First-principles data

1. URbTeSe in No. 160: HSE06 calculated bandgap energy 1.1 eV
2. ZrCuCsSe₃ in No. 63: HSE06 calculated direct band gap 1.00 eV, calculated SOC-corrected band gap 0.97 eV
3. MnRb₂I₂Br₄ in No. 139: r2SCAN+U+rVV10 ΔHf -1.2 eV atom⁻¹
4. YbSr₂AsCl₃ in No. 123: r2SCAN+rVV10 centre of gravity of the occupied As 4p states with respect to the top of the valence band -2.57 eV, occupation n_3p per Cl atom 5.6, centre of gravity of the occupied Cl 3p states with respect to the top of the valence band -5.96 eV
5. CuLuSrS₃ in No. 63: r²SCAN VB1–VB2 splitting 0.00 eV
6. SnPdPr in No. 189: r²SCAN PDOS(EF) of praseodymium 5d orbitals per eV per atom of Pr 0.44, PDOS(EF) of palladium 4d orbitals per eV per atom of Pd 0.12, PDOS(EF) of tin 5s orbitals per eV per atom of Sn 0.029, PDOS(EF) of tin 5p orbitals per eV per atom of Sn 0.20
7. Be₂NaRb₃F₈ in No. 164: r²SCAN compression modulus 37 GPa
8. Rh₆Mn₂B in No. 225: r²SCAN unscreened intraband plasma energy 4.06 eV, −Re(ε)/Im(ε) at a wavelength of 633 nm 0.56, solar-weighted absorptance of an optically thick sample 29 %, visible light transmittance of a 10 nm film 22 %, ⟨ε2^inter⟩ (800–2500 nm) 69